We ran r2SCAN on In2 O7 Si2 (C2/m) and found that its CBM effective mass is 0.38 m₀. We ran PBEsol+D3 on C2H9N4O4P (Cc) (remark: doubtful) and found that its CBM effective mass is 3.14 m₀. We ran rSCAN on Ag1 Ca2 Cl6 Li1 (R3) ((0001) plane strained biaxially by +1%) and found that its CBM effective mass is 0.52 m₀. When SrCu2O2 (I41/amd) is calculated with GLLB-SC, the CBM effective mass is 1.07 m₀. We ran PBEsol on cubic PbHfO3 (Pm-3m) and found that its CBM effective mass is 0.26 m₀. We ran WC on ordered Mg0.5Zn0.5Se (P3m1) and found that its CBM effective mass is 0.12 m₀. We ran PBEsol on LaYTa2O8 (C2) (-1% biaxial strain in the (001) plane) and found that its CBM effective mass is 1.36 m₀. We ran rVV10 on C30H12O4 (P-1) (at 8 GPa) and found that its CBM effective mass is 1.83 m₀. When N (P63/mmc) is calculated with HSE06+D3, the CBM effective mass is 1.60 m₀. When 36H-SiC (uniaxial ε_[0001] = +4.5%, ε⊥ = 0) is calculated with HSE06, the CBM effective mass is 0.56 m₀. In experiments on unstrained SiC (phase not stated), the electron mass is 0.6 m_e (mean value). We ran PBEsol on LuAuSnS3 (Cmcm) and found that its CBM effective mass is 0.31 m₀. When Br1 Ga1 S1 (Amm2) is calculated with LDA, the CBM effective mass is 0.30 m₀. We ran PBEsol+D3 on Ag2 C2 N2 O1 S1 (Pm) and found that its CBM effective mass is 0.74 m₀. When B1 Cd1 H5 (C2/c) (lattice parameters set to ZnBH5 values) is calculated with GLLB-SC, the CBM effective mass is 0.67 m₀. When H8 Si1 (I-4m2) (at a pressure of 1 GPa) is calculated with mTASK, the CBM effective mass is 1.03 m₀. When In2 O6 Sn1 Sr1 (R-3) is calculated with r²SCAN+rVV10, the CBM effective mass is 0.33 m₀.